Calculated properties

G0W0@ωB97X-D3(BJ)//ωB97X-D3(BJ) predicts that gaseous PtBr2(CO) (name: dibromo(carbonyl)platinum) (remark: not checked against measurements) has an ionisation energy of occupied level 13, counted from the highest, degenerate levels grouped of 21.1 eV, an ionisation energy of occupied level 14, counted from the highest, degenerate levels grouped of 23.9 eV and an ionisation energy of occupied level 15, counted from the highest, degenerate levels grouped of 37.0 eV.

harmonic transition-state theory on rev-vdW-DF2 predicts that the reaction ZrCp2Cl2* + SiCl3* → ZrCp2Cl* + SiCl4* on Si-terminated ZrSi2(021) (axes c < a < b) (remark: this method missed its lab check on barriers) has a log10 of the forward rate constant in s⁻¹ at 200 °C, per site at unit coverages of -0.7, a log10 of the forward rate constant in s⁻¹ at 300 °C, per site at unit coverages of 1.7 and a log10 of the forward rate constant in s⁻¹ at 400 °C, per site at unit coverages of 3.2.

DFT-r2SCAN predicts that an O atom (bonded to 1 In and 2 Ga; to 2 In and 2 Ga without the defect; 3.40 Å from the defect) at an O vacancy (charge +2; the missing O was bonded to 3 Ga; nearest metals Ga at 2.4 Å, Ga at 2.7 Å, Ga at 2.9 Å, Ga at 3.3 Å and Ga at 3.5 Å) in amorphous In-Ga-Zn-O (In:Ga:Zn = 1:4:1) (remark: such values missed their lab check; a learned potential made the glass) has a ¹⁷O NMR quadrupolar coupling parameter C_Q of 4.59 MHz and an electric field gradient asymmetry parameter of 0.54.

PBEsol ΔSCF on r²SCAN geometries predicts that a Ga atom occupying an Al lattice site neighboring the N vacancy in wurtzite AlN (charge +3, atom: Al with 4 N at 1.83 to 2.20 Å and 3 Al at 2.64 Å, 2.6 Å from the defect) (remark: such values missed their lab check, which had only other elements) has an Al 2p core-level shift (CLS) referenced to the ideal bulk crystal of 1.67 eV.